First-principles data

scalar-relativistic MP2 run on pair of neutral P and Pt atoms in vacuum, lowest electronic state found, relative to the separate atoms (remark: not checked against measurements) finished: interaction energy (0.5 Å apart) = 1652.5 eV, interaction energy (0.6 Å apart) = 915.6 eV, interaction energy (0.7 Å apart) = 542.6 eV, interaction energy (0.8 Å apart) = 332.3 eV, interaction energy (0.9 Å apart) = 204.0 eV
ωB97M-V/SMD//B3LYP-D4 run on water-induced Si–O bond rupture in a low-κ organosilicate modeled as a Si(OSiH3)2(CH3)-OSiH3 cluster in aqueous solution, 3 further explicit waters, in pure water, associative path (remark: this method missed its lab check) finished: Gibbs energy of the reactant complex relative to the separated reactants (25 °C) = 25.8 kJ/mol, Gibbs energy of the first transition state relative to the separated reactants (Si-O forms and 2 H transfers, 25 °C) = 113.4 kJ/mol, Gibbs energy of the first intermediate relative to the separated reactants (adduct, 25 °C) = 106.8 kJ/mol, Gibbs energy of the second intermediate relative to the separated reactants (adduct, 25 °C) = 98.1 kJ/mol, Gibbs energy of the third transition state relative to the separated reactants (Si-O breaks and 3 H transfers, 25 °C) = 109.8 kJ/mol, Gibbs energy of the product complex relative to the separated reactants (25 °C) = 30.2 kJ/mol
PBEsol on HSE06 geometries run on Si(001) with an overlayer of SiO2 (model 3), mean line of the regular O atoms inside the amorphous SiO2 in a stack (remark: one small model of the interface) finished: standard deviation over atoms of the initial-state O 1s shift = 0.16 eV
r2SCAN+rVV10 run on wz-Al0.75Sc0.25N with Si and compensating vacancies on 6.25% and 2.08% of the cation lattice sites, respectively, (0001) film at +1% biaxial strain, one quasi-random Al32Sc12Si3N48 cell finished: mean Bader charge of Al = 2.49 e, mean Bader charge of Sc = 1.90 e, mean Bader charge of Si = 3.13 e, mean Bader charge of N = -2.33 e
PBEsol on r2SCAN+rVV10 geometries run on perovskite SrTiO3 with 7 Hf for Ti in 8 formula units, one quasi-random cell, stress-free, space group P-1, pseudocubic axes a ≤ b ≤ c (remark: not checked against measurements) finished: mean Born effective charge of Ti along a = 6.26 e, mean Born effective charge of Ti along b = 6.19 e, mean Born effective charge of Ti along c = 6.29 e, mean Born effective charge of O along a = -2.79 e, mean Born effective charge of O along b = -2.80 e, mean Born effective charge of O along c = -2.81 e
r2SCAN with a full core hole run on amorphous oxide of In and Ga in the atomic ratio 1:1, O atom (neighbours Ga at 1.84 Å (which has 4 O), In at 2.08 Å (6 O), In at 2.23 Å (7 O), In at 2.37 Å (6 O)), defect-free, quenched sample 4, 1 eV broadening, energy scale calibrated to ZnO's measured peak (remark: not checked against measurements; a learned potential made the glass) finished: peak cross-section of the O K-edge absorption (1st of 2 peaks) = 0.86 Mb, peak cross-section of the O K-edge absorption (2nd of 2 peaks) = 1.01 Mb
DFT-LDA run on polar Pca2₁ HfO2 containing Co on 3.12% of cation sites together with compensating O-site vacancies on 1.56% of O sites, stress-free, one quasi-random Hf31CoO63 cell, lowest unconstrained path found for polarization reversal in 32 formula units (remark: not checked against measurements) finished: switching barrier = 55.7 meV per formula unit
PBEsol on rescaled r2SCAN geometries run on TaN (tantalum nitride) (P-6m2), (0001) cleavage, WC-type structure, cut between atomic planes 1.44 Å apart, with Ta outermost on one side and N on the other (remark: not checked against measurements; may be of another magnetic state) finished: relaxed work of separation (both faces together, in the 1×1 cell) = 8.33 J/m², rigid work of separation (both faces together, unrelaxed) = 11.45 J/m², peak traction (in rigid separation, estimated at r2SCAN's peak opening) = 91.6 GPa
rev-vdW-DF2 run on CH2NC* → CH2* + CN* on Al/Ir-terminated IrAl(110) (remark: not checked against measurements) finished: reaction energy (each species adsorbed separately) = 0.10 eV
r2SCAN+rVV10 run on Sc-substituted wurtzite GaN (8.33% cation-site substitution), stress-free, one quasi-random Ga44Sc4N48 cell, single domain (remark: not checked against measurements) finished: piezoelectric constant e33 = 0.99 C/m², piezoelectric constant e31 = -0.47 C/m², piezoelectric constant e15 = -0.30 C/m², piezoelectric constant e31,f of a clamped film = -0.78 C/m²
HSE06 ΔSCF run on amorphous HfO2 film on amorphous InGaZnO4, Zn atom (bonded to 4 O at 1.96 to 2.04 Å; 1.9 Å from the defect's centre; 1.2 Å into the amorphous HfO2 from the interface) at an O vacancy with added 2 F (charge +2; 0.9 Å into the amorphous HfO2 from the interface) in a stack (remark: atoms' shifts narrowly missed their lab check; one small model of the interface; includes a wider rearrangement of the stack; atoms move off their sites; the band offset between the layers probably has the wrong sign) finished: core-level Zn 2p binding-energy shift (relative to the mean line inside the amorphous InGaZnO4 without the defect) = 0.18 eV
harmonic transition-state theory on optB88-vdW//rev-vdW-DF2 run on reaction SiH2I* → SiH2* + I* on Ru/Si-terminated CsCl-type RuSi(110) (remark: the same calculation in rev-vdW-DF2 missed its lab check on barriers; no saddle was found on the path) finished: log10 of the forward rate constant in s⁻¹ (200 °C) = 11.5, log10 of the forward rate constant in s⁻¹ (300 °C) = 11.8, log10 of the forward rate constant in s⁻¹ (400 °C) = 12.1, log10 of the backward rate constant in s⁻¹ (300 °C, per site at unit coverages) = 11.2
harmonic transition-state theory on rev-vdW-DF2 run on bond-breaking step that turns adsorbed CH3CH(CH3)NH into adsorbed CH3CH(CH3)N plus hydrogen adatom on Ni/Si-terminated NiSi(111) (remark: this method missed its lab check on barriers) finished: log10 of the forward rate constant in s⁻¹ (200 °C) = 6.6, log10 of the forward rate constant in s⁻¹ (300 °C) = 7.6, log10 of the forward rate constant in s⁻¹ (400 °C) = 8.4, log10 of the backward rate constant in s⁻¹ (300 °C, per site at unit coverages) = 4.4
RPBE ΔSCF on r2SCAN+rVV10 geometries run on gaseous (3-aminopropyl)triethoxysilane (APTES), C atom (bonded to 2 H, C and Si), isolated molecule finished: core-level C 1s binding energy (from the vacuum level, calibrated to one measured line) = 289.42 eV, core-level C 1s binding-energy shift (relative to C bonded to 4 H in gaseous CH4) = -1.42 eV
LAK on r2SCAN geometries run on amorphous In-Ga-Zn oxide (In:Ga:Zn = 1:1:2), Zn atom (bonded to 4 O at 1.90 to 2.24 Å), defect-free, quenched sample 1 (remark: such values missed their lab check; a learned potential made the glass) finished: quadrupole coupling C_Q of ⁶⁷Zn = 32.5 MHz
one-shot HSE06 on r2SCAN+rVV10 orbitals and geometries run on t-HfO2 (110) slab in vacuum (P42/nmc, 6 cation layers), indexed on a 3.6 × 3.6 × 5.2 Å cell, with 2 × (O replaced by 2 F) on each face per 26 Å² cell (remark: this method missed its lab check; it may have no barrier to the lower form; only metastable; the k-mesh can miss a band edge) finished: ionisation energy (from the bulk band edge, mean of both faces) = 9.01 eV